Compound  Theory  Remark  Result
VIr on H-terminated diamond(110)  r²SCAN  -  specific interface energy γi 2.13 J/m^2
cubic GaAs(111)B contacted by cubic PtSn2(111)  r2SCAN+rVV10 with HSE06 band edges  this method failed a lab check: a barrier's change between two metals on one substrate  n-type Schottky barrier height 0.97 eV; p-type Schottky barrier height 0.34 eV
crystalline Mo3Ir/a-HfO2 interface, with 2 interfacial O atoms per nm²  r²SCAN  a learned potential made the glass; this method failed its lab check  effective work function 4.325 eV
orthorhombic GeF2(101)/rhombohedral Fe2O3(0001)  r2SCAN+rVV10  -  work of separation 1.11 J/m^2; shortest interatomic distance across the interface 1.88 angstrom; potential step due to the interface dipole 1.41 eV